Computed values

| crystal | symmetry | case | method | p-orbital spin population in the atom's PAW sphere [electrons] |
|---|---|---|---|---|
| baddeleyite-type HfO2 | - | scandium–silicon defect pair (ScHf–SiHf), charge -2, spin 1/2, about C1 symmetry, nucleus: O with 1 Si at 1.68 Å, 1 Hf at 2.09 Å and 1 Sc at 2.15 Å, 1.68 Å from the atom with the most spin | HSE | 0.037 |
| alpha-Al2O3 | R-3c | technetium replacing aluminum (TcAl), charge +3, spin 1/2, about C1 symmetry, nucleus: O with 3 Al at 1.92 to 2.10 Å and 1 Tc at 1.97 Å, 1.97 Å from the atom with the most spin | HSE | 0.032 |